Calculations on PbCdN₂ [I4̄2d] with PET-MAD-S 1.6 (machine-learned potential) yield a frequency of the lowest Γ-point optical mode (negative values denote imaginary frequencies) of 86.06 cm^-1.
With PET-OMat-S (machine-learned potential), we obtain for SrAuIn2Ge [I4mm] a frequency of the lowest Γ-point optical mode (negative values denote imaginary frequencies) of 50.09 cm^-1.